DFT results

We ran GGA-PBEsol on ZnNaHCl2 (Pmmm, No. 47) (under 5 GPa) and found that its reciprocal of the direction-averaged inverse hole effective mass is 1.070 m_e. We ran GGA-PBEsol on Ag2MgGeTe4 (I-4, No. 82) (remark: doubtful: the gap is so narrow that the bands may be inverted) and found that its reciprocal of the direction-averaged inverse hole effective mass is 0.088 m_e. When SnPbBr4 (P2/m) is calculated with rev-vdW-DF2, the reciprocal of the direction-averaged inverse hole effective mass is 0.905 m_e. We ran PBE+D3(BJ) on Al2GaInS6 (R3, No. 146) and found that its reciprocal of the direction-averaged inverse hole effective mass is 0.682 m_e. When Ge3Si3N8 (P-6) is calculated with GGA-PBEsol (remark: doubtful), the reciprocal of the direction-averaged inverse hole effective mass is 4.445 m_e. We ran GGA-PBE on ordered OsGe0.25Si0.75 (R3, No. 146) (+3% (11-20) biaxial strain, out-of-plane dimension fixed) (remark: doubtful) and found that its reciprocal of the direction-averaged inverse hole effective mass is 0.722 m_e. We ran PBE+D3(BJ)+SOC on ordered In0.75Ga0.25P (P-43m, No. 215) and found that its reciprocal of the direction-averaged inverse hole effective mass is 0.125 m_e. We ran LAK on Al2YLaO6 (R32, No. 155) (-1.5% (0001) biaxial strain, out-of-plane dimension fixed) and found that its reciprocal of the direction-averaged inverse hole effective mass is 1.689 m_e, its strain energy per atom is 8.774 meV atom⁻¹ and its average in-plane normal stress (+ tensile, − compressive) is -8.465 GPa. When Pb3SnCs4Br12 (Im-3m, No. 229) is calculated with LAK, the reciprocal of the direction-averaged inverse hole effective mass is 0.182 m_e. When caesium manganese chloride (CsMnCl3) (R-3m, No. 166) (-3% [1-100] uniaxial strain) is calculated with GGA-PBEsol (remark: not the ground state; doubtful), the reciprocal of the direction-averaged inverse hole effective mass is 1.306 m_e. When CaHfO3 (Pm-3m) (on the lattice of CaTiO3) is calculated with r²SCAN (remark: doubtful), the reciprocal of the direction-averaged inverse hole effective mass is 0.539 m_e. When lithium tetrathiophosphate (Li3PS4) (I-42m, No. 121) (under 5 GPa) is calculated with GGA-PBE, the reciprocal of the direction-averaged inverse hole effective mass is 1.194 m_e. When NaK2Cl3 (I4/mmm, No. 139) is calculated with WC, the reciprocal of the direction-averaged inverse hole effective mass is 1.926 m_e. When AlLuSc2O6 (P-6m2, No. 187) is calculated with r²SCAN, the reciprocal of the direction-averaged inverse hole effective mass is 1.308 m_e. We ran WC on Ga2InScS6 (R3, No. 146) and found that its reciprocal of the direction-averaged inverse hole effective mass is 0.895 m_e. When PbSrPt2O6 (P-6m2) is calculated with GGA-PBEsol (remark: doubtful), the reciprocal of the direction-averaged inverse hole effective mass is 2.059 m_e. When Cu3Ag3N2 (P-4m2, No. 115) is calculated with GGA-PBE, the reciprocal of the direction-averaged inverse hole effective mass is 0.273 m_e, the arithmetic mean of the Voigt and Reuss shear moduli is 23.54 GPa, the Young's modulus (Voigt–Reuss–Hill average) is 64.89 GPa, the elastic constant C11 is 175.0 GPa and the elastic constant C12 is 46.51 GPa. We ran rSCAN on TiZrSn2O6 (Amm2, No. 38) (remark: doubtful) and found that its reciprocal of the direction-averaged inverse hole effective mass is 0.578 m_e. We ran LAK on GaB4P5 (Cm, No. 8) (+1.2% biaxial strain parallel to (001)) and found that its reciprocal of the direction-averaged inverse hole effective mass is 0.320 m_e. We ran rev-vdW-DF2 on SnBr2 (Pnma) (remark: doubtful) and found that its reciprocal of the direction-averaged inverse hole effective mass is 1.831 m_e. We ran r²SCAN on AuNa2KO2 (I4mm, No. 107) (remark: doubtful) and found that its reciprocal of the direction-averaged inverse hole effective mass is 2.143 m_e. When SnAl2ZnN4 (Pm, No. 6) is calculated with r²SCAN, the reciprocal of the direction-averaged inverse hole effective mass is 0.598 m_e. We ran LDA (VWN) on a nanosheet of tin(II) oxide (SnO) (-3% uniaxial strain along the shortest lattice vector) and found that its reciprocal of the direction-averaged inverse hole effective mass is 2.961 m_e. When Cs3Cl2Br (Immm, No. 71) (-2.4% [100] uniaxial strain) is calculated with vdW-DF-cx (remark: doubtful), the reciprocal of the direction-averaged inverse hole effective mass is 1.637 m_e.